Compound, Case, Theory, Remark, d(Mo–H) [angstrom], Mo-Mo bond length (min) [angstrom], max. Mo-Mo bond distance [angstrom], Mo–C bond length to the adsorbate [angstrom]
clean Mo(110) surface, "surface Mo atom (bonded to H and 10 Mo, and to C of the adsorbate; level with the adsorbate-free surface's top heavy atom; one of 2 alike) beside intact adsorbed RuCp2, at a coverage of 0.89/nm²", r²SCAN+rVV10, "partly dissociated, with a bond stretched by over 18%", 2.12, 2.61, 3.24, 2.37